1. aluminum orthotantalate (F-43m), lattice fixed to that of GaTaO4: DFT (r2SCAN) (remark: without LO-TO splitting) highest zone-center phonon 988 cm⁻¹
2. CsCl-type PdIn, +2% isotropic strain within the (111) plane: DFT (LDA) (remark: without LO-TO splitting) highest zone-center phonon 163 cm⁻¹